When Hf2S (P63/mmc) is calculated with revPBE, the theoretical band gap Eg is 0.00 eV.